Ru<sub>2</sub>O<sub>5</sub> (C2/m), point defect V<sub>O</sub><sup>0</sup> (site 2 of 3), calculated in a cell of 28 atoms by r2SCAN => density of states within about 0.4 eV of the Fermi level 0.491 states/eV per atom
Nb<sub>4</sub>Cu<sub>3</sub> (Cmmm), point defect Fe<sub>Cu</sub>, 1 out of 12 by HISS => density of states within about 0.4 eV of the Fermi level 0.673 states/eV per atom
Y2N (I41/amd) by optPBE-vdW => density of states within about 0.4 eV of the Fermi level 0.869 states/eV per atom
ScHf<sub>5</sub>N<sub>5</sub> (P-1), point defect P<sub>N</sub> (site 2 of 3), 1 out of 15 by r2SCAN+SOC => density of states within about 0.4 eV of the Fermi level 0.315 states/eV per atom
Cu<sub>10</sub>Al<sub>3</sub>ZnGa<sub>2</sub> (Amm2) by EV93 => density of states within about 0.4 eV of the Fermi level 0.215 states/eV per atom
Ti4InN (P21/m), Cd substituting for In, 1 in 4 by r2SCAN+rVV10+SOC => density of states within about 0.4 eV of the Fermi level 0.824 states/eV per atom
ordered Ba<sub>0.5</sub>Ca<sub>0.5</sub>PtGa (C2/m) by GAM => density of states within about 0.4 eV of the Fermi level 0.589 states/eV per atom
ordered Ge<sub>0.5</sub>Si<sub>2</sub>Sn<sub>0.5</sub>C<sub>2</sub> (Cm) by r2SCAN+D3(BJ) => density of states within about 0.4 eV of the Fermi level 0.094 states/eV per atom
CoNi<sub>3</sub>Cu<sub>2</sub> (P-3m1) by HSE12s => density of states within about 0.4 eV of the Fermi level 0.227 states/eV per atom, spin polarisation near the Fermi level -9.59 %, largest spin moment on one atom 2.118 μB
PdNb<sub>2</sub>S<sub>6</sub> (C2/m) by LDA => density of states within about 0.4 eV of the Fermi level 0.178 states/eV per atom
Y<sub>6</sub>In<sub>2</sub>CO (Fm-3m), point defect O<sub>i</sub><sup>0</sup>, calculated in a cell of 30 atoms by LDA => density of states within about 0.4 eV of the Fermi level 0.437 states/eV per atom
Ba<sub>3</sub>CaPd (R-3m) by vdW-DF => density of states within about 0.4 eV of the Fermi level 0.791 states/eV per atom
Au<sub>2</sub>Ag<sub>3</sub> (C2/m), point defect V<sub>Ag</sub><sup>0</sup> (site 2 of 2), calculated in a cell of 30 atoms by r2SCAN => density of states within about 0.4 eV of the Fermi level 0.241 states/eV per atom
MgLaCuZn (F-43m) by r2SCAN+rVV10+SOC => density of states within about 0.4 eV of the Fermi level 0.517 states/eV per atom
L12 Pt3Sn (Pm-3m) by WC => density of states within about 0.4 eV of the Fermi level 0.349 states/eV per atom
CoAu<sub>2</sub>Cu<sub>3</sub>Sn<sub>6</sub> (P3m1), point defect V<sub>Cu</sub><sup>0</sup> (next to 1 Au, 1 Cu and 6 Sn), calculated in a cell of 36 atoms by HSE06 => density of states within about 0.4 eV of the Fermi level 0.349 states/eV per atom
NbRh<sub>2</sub>Al<sub>3</sub> (P4/mmm), point defect Hg<sub>Al</sub> (8-fold site), 1 out of 12 by r2SCAN => density of states within about 0.4 eV of the Fermi level 0.349 states/eV per atom
Sc<sub>4</sub>ZrNi<sub>2</sub>Bi (Fmmm), point defect Sb<sub>Bi</sub>, 1 out of 4 by mBEEF => density of states within about 0.4 eV of the Fermi level 0.985 states/eV per atom
LaIr4B4 (P42/n), neutral Ir vacancy, 36-atom cell by HSE06 => density of states within about 0.4 eV of the Fermi level 0.249 states/eV per atom
V<sub>5</sub>Se<sub>4</sub> (I4/m) by HSE06 => density of states within about 0.4 eV of the Fermi level 0.442 states/eV per atom
BaIrP (P2<sub>1</sub>3) by HISS => density of states within about 0.4 eV of the Fermi level 0.234 states/eV per atom
LaY<sub>4</sub>In<sub>5</sub> (P4/mmm), point defect Sc<sub>Y</sub> (site 1 of 2), 1 out of 16 by PBEsol => density of states within about 0.4 eV of the Fermi level 0.616 states/eV per atom
L12 NbIr<sub>3</sub>, point defect Cu<sub>Nb</sub>, 1 out of 8 by r2SCAN => density of states within about 0.4 eV of the Fermi level 0.549 states/eV per atom
ScPdNiSi3 (C2/m), Ag substituting for Pd, 1 in 8 by PBEsol => density of states within about 0.4 eV of the Fermi level 0.384 states/eV per atom